First-principles data

crystal  case  method  remark  result
an isolated pair of neutral O and Os atoms  lowest electronic state found, relative to the separate atoms  scalar-relativistic MP2  not checked against measurements  interaction energy at a separation of 0.6 Å 483.2 eV; interaction energy at a separation of 0.7 Å 262.9 eV
an isolated pair of neutral K and Tc atoms  lowest electronic state found, relative to the separate atoms  scalar-relativistic PBE0  not checked against measurements  interaction energy at a separation of 0.25 Å 8681.2 eV; interaction energy at a separation of 0.3 Å 5756.5 eV; interaction energy at a separation of 0.35 Å 3981.9 eV; interaction energy at a separation of 0.4 Å 2757.6 eV; interaction energy at a separation of 0.45 Å 1975.4 eV; interaction energy at a separation of 0.5 Å 1457.1 eV